Calculations on Ag2LaNaCl6 in R3, #146 (at 6 gigapascals) with DFT (LDA) yield a calculated lowest direct bandgap of 2.452 eV.
Calculations on GaCoSc2Ge in C2/m, #12 with SG4 yield a calculated band gap of 0.00 eV.
Calculations on PbBaAsCl in Pmm2, #25 (lattice fixed to that of BaPbPCl) with r²SCAN+rVV10 yield a mean nearest-neighbour distance of 2.963 Å and an avg. NN distance at the As site (2 neighbors) of 2.801 Å.
Calculations on BiCaBaBr in R-3m, #166 (lattice fixed to that of BaCaSbBr) with DFT-r2SCAN yield a calculated band gap of 2.20 eV.
Calculations on Ga6PAs5 in C2, #5 with DFT (LDA) yield an electron effective mass of 0.02 m_e.
With DFT-PBEsol, we obtain for PdAuAl2 in P-3m1 a density of states within about 0.4 eV of the Fermi energy of 0.417 states/eV per atom.
Calculations on Ni2RhCr in F222, #22 ((001) biaxial strain, ε = +2.4%) with DFT-r2SCAN (remark: doubtful) yield a magnetic moment of 0.00 Bohr magnetons per atom.
Calculations on HfCe2N2S2 in I4/mmm, #139 with MACE-MPA-0 (machine-learned potential) yield an atomic volume of 18.0 Å^3/atom.
With MACE-MPA-0 (machine-learned potential), we obtain for Pb2Sn2SeTe3 in C2/m an enthalpy of formation of -0.39 eV/atom.
Calculations on Mg2CdZn2S5 in I-4m2 with WC yield an enthalpy of formation of -1.10 eV/atom.
With EAM (force field), we obtain for Fe4Pd4Co5 in I4/m an atomic volume of 12.6 Å^3/atom.
With rev-vdW-DF2, we obtain for Re3TaS4Te4 in Pm, #6 an atomic volume of 21.8 Å^3/atom.
Calculations on In6As5Sb in P3m1, #156 with DFT-r2SCAN yield a bulk modulus of 54 GPa.
Calculations on Al2STe2 in Imm2, #44 with HSEsol yield an electron effective mass of 0.35 m_e.
With DFT-PBEsol, we obtain for CoRh3Cu4Al8 in Imm2 (+0.75% biaxial strain in the (001) plane) an atomic volume of 13.0 Å^3/atom.
With DFT-r2SCAN, we obtain for K2HgSiTe4 in I-42m (+1.5% uniaxial strain along [001], other dimensions held) (remark: doubtful) a harmonic average of the effective mass of holes over crystal directions of 0.799 m_e.
With DFT-PBEsol, we obtain for Y3C2 in R-3m, #166 ((11-20) biaxial strain, ε = +0.8%) an atomic volume of 20.9 Å^3/atom.
With DFT-PBEsol, we obtain for Ag3Pd5 in C2/m (C2/m order with 54% unlike pairs) an atomic volume of 15.3 Å^3/atom.
With DFT-r2SCAN, we obtain for NbSr2N3 in C2/c, #15 ((001) in-plane biaxial strain of +2%, no out-of-plane cell relaxation) a strain energy per atom of 7.306 meV/atom and a mean in-plane normal stress in the tension-positive convention of 3.350 GPa.
With SevenNet-l3i5 (machine-learned potential), we obtain for HfTiCoIn in P4mm (+2% uniaxial strain along [110], other dimensions held) a strain energy per atom of 3.553 meV/atom and a σ_uniaxial (tensile > 0) of 3.177 GPa.
Calculations on CO2 in Pbcn, #60 (at 6 gigapascals) with HSE06+D3 yield an a-axis length of 4.390 Å, a lattice parameter b of 5.753 Å, a lattice constant c of 5.345 Å, a density of 2.165 g cm⁻³, a mean nearest-neighbour distance of 1.159 Å and a shortest O–neighbor distance in the first coordination shell of 1.159 Å. Experimentally, CO2 (dry ice, Pa-3) at ambient pressure has a density of 1560 kg/m³.
With DFT-HSE06, we obtain for AgCa2 in I4/mcm, #140 a calculated band gap of 0.00 eV.
Calculations on Ga3B5N6As2 in Pmm2, #25 (lattice fixed to that of Al3B5N6As2) with MS-B86bl yield a density of states within about 0.4 eV of the Fermi energy of 0.203 states/eV per atom.
Calculations on tetragonal SiS2 in I-42d, #122 (at 6 gigapascals) with MS1 yield a harmonic average of the effective mass of holes over crystal directions of 1.027 m_e.
With DFT-PBEsol, we obtain for Ni3RuGe2Si2 in Amm2, #38 an enthalpy of formation of -0.38 eV/atom.
With DFT-HSE06, we obtain for InAu5 in P-62m, #189 a density of states within about 0.2 eV of the Fermi energy of 0.249 states/eV per atom.
Calculations on ordered LiBr0.5I0.5 in P4/mmm, #123 with r²SCAN0 yield a calculated lowest direct bandgap of 6.677 eV.
With DFT-PBEsol, we obtain for NbAlO4 in P21212, #18 a bulk modulus of 212 GPa.
Calculations on InGeP in P3m1, #156 ((0001) biaxial strain, ε = -1.5%) with DFT-r2SCAN yield a calculated lowest direct bandgap of 0.458 eV.
With DFT-r2SCAN, we obtain for Ba2Ru2AsPF2 in Imma a longest As bond length in the first coordination shell of 2.445 Å.
With DFT-HSE06, we obtain for NbNaS2 in P-6m2, #187 ((0001) biaxial strain, ε = -1%) an electron effective mass of 0.49 m_e.
With DFT-r2SCAN, we obtain for Fe2Co3Ni4 in C2/m a magnetic moment of 1.55 Bohr magnetons per atom.